Simulation summary

TM gives CaAu4Ag2 [I4/mmm] a DOS near EF (about ±0.4 eV) of 0.335 states/eV per atom.